MoSiC₂ (No. 186) was studied in DFT-PBEsol, where its volume equals 11.5 Å³ per atom.
LaIn3 (Pm-3m) (+3% uniaxial strain along [110]) was studied in DFT-PBEsol, where its volume equals 26.4 Å³ per atom.
Measurements on unstrained ZrC (Fm-3m) find a resistivity of 70 μΩ cm (298 K) and a resistivity of 68 μΩ cm. Within DFT (r2SCAN), rock-salt ZrC (Fm-3m) (+2.25% biaxial strain in the (001) plane, other dimensions held) is found to have a resistivity from phonons at 300 K (in the basal plane) of 23.66 μΩ cm, a resistivity from phonons at 300 K (along c) of 21.70 μΩ cm, an electron-phonon coupling constant λ of 0.234 and an electrons' mean free path at 300 K of 16.46 nm.
Within DFT-PBE, AlBAs₂ (No. 115) is found to have an electron effective mass of 0.21 electron masses.